Simulation summary

crystal; system; method; result
Bi_3 cluster on the clean TiC(100) surface; most favorable lying-down configuration; r2SCAN+rVV10; "smallest Bi-Bi separation within the cluster 3.13 Å; closest contact with a surface C atom 2.26 Å; net Bader charge of the cluster 0.38 e; total Hirshfeld spin moment of the cluster 0.0 μB; adhesion energy relative to the free cluster frozen in its supported geometry (positive = bound) 5.35 eV"
a 6-atom Bi cluster on Ru(0001), with a full layer of H in fcc hollows; lowest heaped or upright form; r2SCAN+rVV10; "smallest Bi-Bi separation within the cluster 3.00 Å; closest contact with a surface H atom 2.40 Å; net Bader charge of the cluster 1.28 e; total Hirshfeld spin moment of the cluster 0.0 μB; adhesion energy relative to the free cluster frozen in its supported geometry (positive = bound) 5.50 eV"